According to HSE06, a free-standing 2D crystal of In2S3 has an electron affinity of 4.63 eV.
At the MS0 level, a (100)-oriented surface of TaIrO4 (space group No. 12) (slab thickness = 11.9 Å) shows an electron affinity of 5.30 eV.
At the HISS+SOC level, a (010)-oriented surface of Ba4GeBr4 (space group No. 12) (slab thickness = 9.5 Å) shows an electron affinity of 1.78 eV.
According to optPBE-vdW, a (11-20)-oriented film of KIrS2 (about 11 Å thick, orientation given in the ordered crystal's axes, with silver in place of the outermost potassium) has an electron affinity of 4.73 eV.
According to r2SCAN, the (100) surface of Cs2MgI4 (space group I4/mmm) (11.6 Å film) has an electron affinity of 2.24 eV.
According to r2SCAN, a (11-20)-oriented surface of ordered Cd0.75Zn0.25S0.75Te0.25 (space group No. 156) (slab thickness = 6.2 Å) has an electron affinity of 3.70 eV.
According to HSE06, a (010)-oriented surface of Sr2ZrO4 (space group No. 55) (slab thickness = 5.1 Å) has an electron affinity of 1.16 eV.
At the optB88-vdW level, a (010)-oriented surface of Ga5AlP4As2 (space group No. 8) (slab thickness = 5.8 Å) shows an electron affinity of 5.02 eV.
According to HSE06, a free-standing 2D crystal of PtPd2Te3Se3 (remark: doubtful) has an electron affinity of 3.96 eV.
At the PBEsol level, a (100)-oriented surface of ordered Mg0.4Zn0.6S (space group No. 44) (slab thickness = 7.7 Å) shows an electron affinity of 3.43 eV.
At the HSE06 level, a (101)-oriented surface of Ag2CdI4 (space group No. 121) (slab thickness = 17.0 Å) shows an electron affinity of 3.60 eV.
According to LDA, a (100)-oriented surface of CsHO (space group No. 62) (slab thickness = 4.4 Å) has an electron affinity of 1.14 eV.
At the HSEsol level, a (11-20)-oriented surface of ScPbIO6 (space group No. 149) (slab thickness = 5.4 Å) shows an electron affinity of 4.37 eV.
According to r2SCAN+D4, a (11-20)-oriented surface of B4P2AsSb (space group No. 160) (slab thickness = 6.7 Å) has an electron affinity of 4.78 eV.
According to HSE06, a (100)-oriented surface of ordered In0.6Al0.4P0.6As0.4 (space group No. 44) (slab thickness = 4.1 Å) has an electron affinity of 3.34 eV.
At the HSE06 level, the (11-20) surface of PbGeTeO6 (space group P312) (5.1 Å film) shows an electron affinity of 3.15 eV.